Computed values

formula, case, functional, remark, "Zr 3d5/2 binding energy (referenced to the vacuum level of the adsorbate-free surface, calibrated to one measured line) [eV]"
hydroxylated monoclinic ZrO2 (-111) facet with 4.5 μ-OH groups per nm², "surface Zr atom (bonded to 6 O, and to N of the adsorbate; 1.6 Å below the adsorbate-free surface's top heavy atom) beside intact adsorbed imidazole, coverage = 0.75/nm2", HSE06 ΔSCF on r²SCAN+rVV10 geometries, "its lab check passed, but had no case like this; its calibration, in a metal, may not carry over; less sure for a transition metal in a compound", 185.84